* Rh6Ru2Cr (space group C2/m), biaxially strained by +1.2% in the (001) plane: HSE06 calculated band gap 0.00 eV
* C14H14N4O4 (space group P-1): GW (G0W0@PBE) calculated band gap 4.25 eV
* Ga4Al2N3AsP2 (space group R3), +2.4% biaxial strain in the (0001) plane: HSE06 calculated band gap 0.00 eV
* Au4Pd3Ti2 (space group C2/m), in the unit cell of Hf2Pd3Au4: HSE06 calculated band gap 0.00 eV
* SnGa2MgN4 (space group Pmm2), -3.6% strain along [010], no Poisson relaxation: PBEsol calculated band gap 0.63 eV
* Li2PtAl (space group F-43m): OFR2 calculated band gap 0.00 eV
* IrFe5 (space group Cmmm), under an applied pressure of 5 GPa: PBEsol+DMFT calculated band gap 0.00 eV
* high quartz (silicon dioxide): HSE06@PBE calculated band gap 7.53 eV [expt.: SiO2 (phase not stated): band gap = 9.0 eV (indirect)]